freestanding Hf<sub>0.5</sub>Zr<sub>0.5</sub>O<sub>2</sub> membrane with (010) faces and 6 cation layers, derived from the polar oIII polymorph (Pca2_1), polar c axis, layer-by-layer Hf/Zr ordering, 4 adsorbed H<sub>2</sub>O per face per 27 Å² surface unit cell by one-shot HSE06 on r²SCAN+rVV10 orbitals and geometries (remark: this method missed its lab check; some molecules are loosely bound and turn easily; sensitive to the arrangement of H; the k-mesh can miss a band edge) => ionisation energy (from the bulk band edge, mean of both faces) 8.52 eV
Hf<sub>0.5</sub>Zr<sub>0.5</sub>O<sub>2</sub> in the tetragonal P42/nmc phase with 3.12% lutetium and 3.12% tantalum substitution on the cation sublattice, fully relaxed Hf<sub>15</sub>Zr<sub>15</sub>LuTaO<sub>64</sub> supercell, one special quasi-random structure by DFT (LDA) (remark: the same calculation in r2SCAN+rVV10 missed its lab check; functionals disagree widely) => mean static permittivity (at fixed strain) 51.5, lowest principal static permittivity (at fixed strain) 19.6, middle principal static permittivity (at fixed strain) 65.4, highest principal static permittivity (at fixed strain) 69.5
amorphous InGaZnO4 (cooled at 270 K/ps), O atom (bonded to 2 In and 2 Ga at 1.87 to 2.28 Å), defect-free, quenched sample 7 by HSE06 on r²SCAN geometries (remark: such values missed their lab check; a learned potential made the glass) => quadrupole coupling C_Q of ¹⁷O 3.21 MHz
the gas-phase reaction Ti(NMe2)2(OH)2 → Ti(NMe2)2(OH) + OH by a collision-limit estimate on PBE0-D3(BJ) (remark: not checked against measurements) => log10 of an upper bound on the high-pressure rate constant in s⁻¹ (200 °C) -31.7, log10 of an upper bound on the high-pressure rate constant in s⁻¹ (300 °C) -23.0, log10 of an upper bound on the high-pressure rate constant in s⁻¹ (400 °C) -16.9